Simulation summary

Q: What does ωB97M-V//r2SCAN+rVV10 give for the reaction CuI* → Cu vacancy + CuI(g) at a top Cu atom (originally bonded to 3 Cl) on (110) CuCl surface (surface unit cell of 1.60 nm²) (remark: not checked against measurements; the whole slab distorted, so it may not be the real surface)?
A: The energy cost of releasing the etch product from the surface into the gas phase is 2.85 eV.

Task: estimate the rev-vdW-DF2 result for the cyclo-C(CO)CHCHCHCH adsorption structure on Pt(111) (remark: this method missed its lab check on binding energies).
Answer: adsorption Gibbs free energy ΔG_ads(T, p) at T = 200 °C and p = 10 Pa, harmonic approximation -1.73 eV, adsorption Gibbs free energy ΔG_ads(T, p) at T = 300 °C and p = 10 Pa, harmonic approximation -1.42 eV and adsorption Gibbs free energy ΔG_ads(T, p) at T = 400 °C and p = 10 Pa, harmonic approximation -1.11 eV

Task: estimate the HSE06 result for a Ga dangling bond (backed by three N) with added SH near the interface of HfO2 on GaN(0001) (0.7 Å deep in GaN, interface 1, Ga-face (0001) GaN/HfO₂) (remark: one site in one model; shallow levels aren't counted; a lower structure may be missing; the passivant also bonds to other atoms; its depth differs with its charge).
Answer: stable charge state at the VBM of GaN 2 e and equilibrium charge state with EF at the conduction band edge of GaN 0.00 e

Task: estimate the r2SCAN ΔSCF on HSE06 geometries result for an N atom (bonded to 1 H at 1.04 Å and 3 Si at 1.79 to 1.90 Å; 5.2 Å from the defect's centre; 1.6 Å into the amorphous Si3N4 from the interface) at an N vacancy (charge +1; 1.2 Å into the amorphous Si3N4 from the interface) in a stack of Si₃N₄/Si(111) stack (remark: atoms' shifts narrowly missed their lab check; one small model of the interface; atoms move off their sites).
Answer: XPS binding-energy shift of N 1s from the same atom's defect-free value 1.96 eV

Task: estimate the HSE06-D3(BJ)//r2SCAN+rVV10 with a CCSD(T) cluster correction result for the etch step (*Si)2(*SiH)Si(NH2) + HCl(g) → (*Si)2(*SiH)SiCl + NH3(g) (HCl replacing NH2) on Si(100)-2×1 with each dimer capped by one NH₂ and one H and all NH₂ aligned along one side of the row (1.18 nm² supercell) (remark: not checked against measurements; a proton is already shared or passed in the adsorbed state).
Answer: energy of adsorption before reaction (negative = favourable) -0.72 eV

Q: What does r2SCAN give for interstitial Ag in V2N [P-31m] (remark: not checked against measurements)?
A: The solution energy of Ag relative to bulk Ag is 6.92 eV.

Task: estimate the r2SCAN result for F bound to the C vacancy in TiC (titanium(IV) carbide) [Fm-3m] (F adjacent to 6 Ti) (remark: not checked against measurements).
Answer: vacancy trapping energy of interstitial fluorine neglecting zero-point energy (positive when trapping is favorable) 3.74 eV and vacancy trapping energy of interstitial fluorine with zero-point correction (positive when trapping is favorable) 3.74 eV

Task: estimate the r2SCAN+rVV10 on rescaled r2SCAN geometries result for B bound to the Al vacancy in V₂AlC (vanadium aluminium carbide) [P6₃/mmc] (B coordinated by 6 V and 6 Al, vacancy formation energy included, B referenced to α-rhombohedral boron and removed Al to elemental Al) (remark: not checked against measurements).
Answer: solution energy E_sol excluding zero-point energy 2.20 eV